Calculated properties

bare Cu(100), ordered monolayer of the thiol C11H24S (R-SH → RS* + ½ H2, R = undecyl), 3.94 molecules per nm², 1 per cell | r2SCAN+rVV10 on rev-vdW-DF2 geometries (remark: not checked against measurements; without the metal adatoms that real thiolates bind) | SAM formation energy per molecule vs the unfunctionalized surface and gas-phase precursor (negative if exothermic): -2.59 eV
bare α-Al2O3(0001), ordered monolayer of the carboxylic acid C13H26O2 (R-COOH → RCOO* + H*, R = dodecyl, H* on a surface anion), 3.41 molecules per nm², 2 per cell | rev-vdW-DF2 (remark: not checked against measurements) | SAM formation energy per molecule vs the unfunctionalized surface and gas-phase precursor (negative if exothermic): -3.22 eV | energy change per unit area on reaction of the gas with the uncoated surface (negative if energy is released): -11.0 eV/nm²
clean monoclinic HfO2(-111), ordered monolayer of the phosphonic acid C11H23O3P (R-PO(OH)2 → RPO3H* + H*, R = undec-10-enyl, H* on a surface anion), grafting density 4.58 molecules/nm², 2 per simulation cell | rev-vdW-DF2 (remark: not checked against measurements; a proton has passed between the heads, so the equation gives their average form) | SAM formation energy per molecule vs the unfunctionalized surface and gas-phase precursor (negative if exothermic): -3.34 eV | energy change per unit area on reaction of the gas with the uncoated surface (negative if energy is released): -15.3 eV/nm²
clean W(110) single-crystal surface, ordered monolayer of the amine C12H27N (R-NH2 → RNH2*, R = dodecyl), grafting density 4.72 molecules/nm², 1 per simulation cell | optB88-vdW on rev-vdW-DF2 geometries (remark: not checked against measurements) | SAM formation energy per molecule vs the unfunctionalized surface and gas-phase precursor (negative if exothermic): -2.45 eV